CrV₃ [Immm, No. 71] / PBEsol / density of states within about 0.2 eV of the Fermi level 1.229 states/eV per atom / mean Fermi velocity 3.359 10⁵ m/s
FeNi₄Pd(100) surface [C2/m, No. 12], thickness t = 11.3 Å / PBEsol / density of states within about 0.2 eV of the Fermi level 1.108 states/eV per atom / spin polarisation near the Fermi level -68.54 % / largest spin moment on one atom 2.845 μB
Al₃Pt₄Zn(100) surface [I4/mmm, No. 139], thickness t = 8.0 Å / HSE06 (remark: doubtful) / density of states within about 0.2 eV of the Fermi level 0.193 states/eV per atom
Ru3CoAl4, (100) film, about 8 Å thick ({110} on the underlying cubic axes), with Ni for the outermost Al / HSE06 / density of states within about 0.2 eV of the Fermi level 0.181 states/eV per atom / spin polarisation near the Fermi level -3.84 % / largest spin moment on one atom 2.018 μB
Al₂MgPt₅ [I4/mmm, No. 139] / PBEsol / density of states within about 0.2 eV of the Fermi level 0.323 states/eV per atom / shear modulus (Hill average) 79.71 GPa / Young's modulus (Hill average) 211.2 GPa / elastic constant C11 284.6 GPa / elastic constant C12 148.8 GPa / elastic constant C13 168.7 GPa
SrPdAl3 [I4mm], (100) surface, 13.0 Å film / r2SCAN (remark: doubtful) / density of states within about 0.2 eV of the Fermi level 0.475 states/eV per atom
La₃Zn₂ [I4/mmm, No. 139] / HSE06 / density of states within about 0.2 eV of the Fermi level 0.671 states/eV per atom
MgNiSc(101̄0) surface [P6̄2m, No. 189], thickness t = 18.2 Å / r2SCAN+rVV10 / density of states within about 0.2 eV of the Fermi level 0.772 states/eV per atom